Crystal & Symmetry & Theory & Remark & Energy of mixing from K2SrZn2S4 and K2SrZn2Se4 in the C2/m structure [meV/atom] \\
\hline
monoclinic K2SrZn2Se3S & Cm, #8 & SevenNet-0+D3(BJ) (machine-learned potential) & doubtful: the cell and its end members may not have kept one structure & 7.279 \\